## Cd$_2$ZnS$_2$Te in P3m1, [1$\bar{1}$00] axis strained uniaxially by -0.75%
LDA results
energy relative to the unstrained cell: 0.164 meV/atom
uniaxial stress, positive in tension: -0.336 GPa